Crystal	Space group	Functional	Remark	Energy of formation [eV/atom]
trigonal MoW₃S₅Se₃	P3m1, no. 156	r2SCAN	doubtful: it includes the strain energy of another functional's geometry	-0.80